Computed values

DFT-r2SCAN gives Zr6N6Te2S in #162 (remark: doubtful: the cell and its end members may not have kept one structure) an excess enthalpy over a mechanical mixture of P-3m1 Zr2N2Te and P-3m1 Zr2N2S of 38.72 meV atom⁻¹.